First-principles data

oxygen vacancy near the a-Al2O3/a-InGaZn4O7 interface, at a depth of 1.4 Å in amorphous InGaZn4O7 from interface 2, with 2 In and 2 Zn nearest neighbors, EF = E_VBM of a-InGaZn4O7, relative to molecular O2 by DFT-r2SCAN (remark: one site in one model; not checked against measurements) -> formation energy (charge +1) 3.03 eV, formation energy (charge 0) 4.09 eV
RuCl(CO)3⁻ + Cl dissociation channel of isolated RuCl2(CO)3⁻ by ωB97M-V//ωB97X-D3(BJ) (remark: not checked against measurements) -> dissociation energy at 0 K 3.09 eV
wurtzite GaN in P63mc, interstitial Ir, net spin 0 μB at charge +1 and 1 μB at charge 0 by HISS (remark: a lower electronic state was found; such values missed their lab check) -> relaxation energy (charge +1, from the geometry of charge 0) 1.47 eV, Huang Rhys factor (charge +1, from the geometry of charge 0) 74, effective phonon energy (charge +1, along the +1/0 configuration coordinate) 18 meV, relaxation energy (charge 0, from the geometry of charge +1) 0.96 eV, Huang Rhys factor (charge 0, from the geometry of charge +1) 45, effective phonon energy (charge 0, along the +1/0 configuration coordinate) 19 meV
the reaction Al(CH3)3Cl* → Al(CH3)3* + Cl* on Al-terminated Al3Ti(110) by r2SCAN+rVV10//rev-vdW-DF2 (remark: the same calculation in rev-vdW-DF2 missed its lab check; only an estimate, as no saddle converged) -> activation barrier from the adsorbed reactant 0.35 eV